First-principles data

[PBEsol] Cu (Fm-3m), solute Pb on the (100) surface, unreconstructed, with the step along [011], on the vicinal (9 -1 1) surface with terraces 11.4 Å wide, one Pb per 7.6 Å of step, with Pb in place of a top-layer Cu atom in the terrace's middle (remark: converged only to about 0.04 eV): work function minus that of the bare surface = -0.09 eV